formula	space group	method	remark	electron effective mass [m_e]
Rb2HfCl4Br2	I4/mmm	PBEsol	doubtful	1.37